Calculated properties

With r2SCAN meta-GGA, we obtain for Mg2Pd3Sb2 (R3m) a CIELAB lightness L* of 65, an a* (CIELAB colour) of -8, a b* of -12 and a chroma C* of 14. Calculations on Ho3WB7 (Cmcm) with r2SCAN meta-GGA yield a CIELAB lightness L* of 71, an a* (CIELAB colour) of -1, a b* of 1 and a chroma C* of 1. With r2SCAN meta-GGA, we obtain for LaPdPt4 (P-6m2) a CIELAB lightness L* of 83, an a* (CIELAB colour) of -1, a b* of 3 and a chroma C* of 3. With r2SCAN meta-GGA, we obtain for TbPtAl (Pnma) a CIELAB lightness L* of 77, an a* (CIELAB colour) of 5, a b* of 1 and a chroma C* of 5. Calculations on RuRhZnSb (F-43m) with r2SCAN meta-GGA yield a CIELAB lightness L* of 79, an a* (CIELAB colour) of -6, a b* of 13 and a chroma C* of 14. With r2SCAN meta-GGA, we obtain for YFe2C2 (Fddd) a CIELAB lightness L* of 78, an a* (CIELAB colour) of -3, a b* of 9 and a chroma C* of 9. Calculations on Nb3Mo (Fm-3m) with r2SCAN meta-GGA yield a CIELAB lightness L* of 81, an a* (CIELAB colour) of 0.00, a b* of -1 and a chroma C* of 1. Calculations on HfTi4Mn (C2/m) with r2SCAN meta-GGA yield a CIELAB lightness L* of 80, an a* (CIELAB colour) of -1, a b* of 0.00 and a chroma C* of 1. With r2SCAN meta-GGA, we obtain for Sr2CaPt4Sb3 (P-4m2) a CIELAB lightness L* of 73, an a* (CIELAB colour) of 3, a b* of 9 and a chroma C* of 9. Calculations on SrCaGa4 (Imm2) with r2SCAN meta-GGA yield a CIELAB lightness L* of 81, an a* (CIELAB colour) of -2, a b* of -5 and a chroma C* of 6. With r2SCAN meta-GGA, we obtain for Mg3RhSn (Cmcm) a CIELAB lightness L* of 78, an a* (CIELAB colour) of -4, a b* of -3 and a chroma C* of 5. Calculations on La3Ga5TaO14 (P321) with r2SCAN meta-GGA yield a CIELAB lightness L* of 34, an a* (CIELAB colour) of -1, a b* of -7 and a chroma C* of 7. Calculations on Sc2Co3Ir (R-3m) with r2SCAN meta-GGA yield a CIELAB lightness L* of 81, an a* (CIELAB colour) of 0.00, a b* of 0.00 and a chroma C* of 1. With r2SCAN meta-GGA, we obtain for TiTaFe2 (Fm-3m) a CIELAB lightness L* of 78, an a* (CIELAB colour) of 2, a b* of 0.00 and a chroma C* of 2. With r2SCAN meta-GGA, we obtain for Mo2C (P-3m1) a CIELAB lightness L* of 80, an a* (CIELAB colour) of 3, a b* of 5 and a chroma C* of 6. With r2SCAN meta-GGA, we obtain for Ti2ON (P4/mmm) a CIELAB lightness L* of 94, an a* (CIELAB colour) of 0.00, a b* of 8 and a chroma C* of 8. Calculations on delta-TaN (Fm-3m) with r2SCAN meta-GGA yield a CIELAB lightness L* of 96, an a* (CIELAB colour) of 2, a b* of 0.00 and a chroma C* of 2. With r2SCAN meta-GGA, we obtain for Sr2NiPdIn4 (Amm2) a CIELAB lightness L* of 77, an a* (CIELAB colour) of -1, a b* of -1 and a chroma C* of 2. Calculations on MgAg2Zn2 (P4/mbm) with r2SCAN meta-GGA yield a CIELAB lightness L* of 90, an a* (CIELAB colour) of 0.00, a b* of -2 and a chroma C* of 2. With r2SCAN meta-GGA, we obtain for Sr2Au4InSn3 (P-4m2) a CIELAB lightness L* of 80, an a* (CIELAB colour) of 3, a b* of 7 and a chroma C* of 7. Calculations on Li5ScPd6 (Cmmm) with r2SCAN meta-GGA yield a CIELAB lightness L* of 83, an a* (CIELAB colour) of -4, a b* of 4 and a chroma C* of 6. Calculations on Mg3Ga5 (Cmcm) with r2SCAN meta-GGA yield a CIELAB lightness L* of 87, an a* (CIELAB colour) of -1, a b* of -2 and a chroma C* of 3. With r2SCAN meta-GGA, we obtain for Y3IrC4 (Immm) a CIELAB lightness L* of 68, an a* (CIELAB colour) of -1, a b* of -3 and a chroma C* of 3. Calculations on MgAu8Sn2 (Immm) with r2SCAN meta-GGA yield a CIELAB lightness L* of 88, an a* (CIELAB colour) of 1, a b* of 5 and a chroma C* of 5. With r2SCAN meta-GGA, we obtain for Ca2CuAuN (P21/m) a CIELAB lightness L* of 68, an a* (CIELAB colour) of -3, a b* of -3 and a chroma C* of 4. With r2SCAN meta-GGA, we obtain for YPd9Ga2 (P4/mmm) a CIELAB lightness L* of 80, an a* (CIELAB colour) of -1, a b* of -4 and a chroma C* of 5. With r2SCAN meta-GGA, we obtain for Y2Pt2Si (C2/c) a CIELAB lightness L* of 75, an a* (CIELAB colour) of -1, a b* of 9 and a chroma C* of 9. Calculations on SrMg4Pd (Pmma) with r2SCAN meta-GGA yield a CIELAB lightness L* of 87, an a* (CIELAB colour) of -2, a b* of -2 and a chroma C* of 3. Calculations on Ta2WRh (P4/mmm) with r2SCAN meta-GGA yield a CIELAB lightness L* of 83, an a* (CIELAB colour) of 0.00, a b* of 5 and a chroma C* of 5. With r2SCAN meta-GGA, we obtain for YCuGa2Al (I-4m2) a CIELAB lightness L* of 78, an a* (CIELAB colour) of 2, a b* of 0.00 and a chroma C* of 2. With r2SCAN meta-GGA, we obtain for BaAg6In12 (R-3m) a CIELAB lightness L* of 92, an a* (CIELAB colour) of 1, a b* of 2 and a chroma C* of 2. Calculations on Ca3Ga4Ge4 (C2/m) with r2SCAN meta-GGA yield a CIELAB lightness L* of 76, an a* (CIELAB colour) of 2, a b* of -1 and a chroma C* of 2.